First-principles data

bare tungsten(110), reaction [CHO2]* + MoCl5 → Cl* + [CHO2]MoCl4* at a full inhibitor layer of HCOOH (bound by HCOOH → CHO2* + ½ H2; 7.4 per nm²), at a gas pressure of 10 Pa, in a 1.48 nm² simulation cell; transition-state theory on rev-vdW-DF2//r²SCAN+rVV10 (remark: not checked against measurements; with estimated vibrations); Arrhenius activation energy of the reaction from the adsorbed state (400 °C) 1.56 eV; log10 of the rate constant of the reaction from the adsorbed state in s⁻¹ (400 °C) 1.5; log10 of the reverse rate constant in s⁻¹ (400 °C) 5.6; log10 of the forward rate per site in s⁻¹, ignoring the reverse reaction (400 °C) -0.5
methylated amorphous SiO2 with 2.8 × 10¹⁴ Si-CH3/cm² and 1.4 × 10¹⁴ OH/cm² (SiOCH model), reaction O-H* + Si3H8 → O-SiH(SiH3)2* + H2, at a gas pressure of 10 Pa, in a 1.45 nm² simulation cell; transition-state theory on ωB97M-V//r²SCAN+rVV10 (remark: r2SCAN+rVV10 missed its lab check on sticking probabilities; one patch of a glass that a learned potential made; the slab may have a lower form); Arrhenius activation energy of the reaction from the adsorbed state (250 °C) 1.63 eV; log10 of the rate constant of the reaction from the adsorbed state in s⁻¹ (250 °C) -3.7; log10 of the reverse rate constant in s⁻¹ (250 °C) -11.2; log10 of the reaction probability per collision (250 °C) -16.0